Computed values

When PdGeF8 (Imm2) is calculated with DFT (r2SCAN), the density is 4.68 g/cm³, the energy above competing phases is 26 meV/atom and the cohesive energy is 3.42 eV/atom. When Mn2CsF6 (Imma) is calculated with PBE+U, the density is 3.75 g/cm³.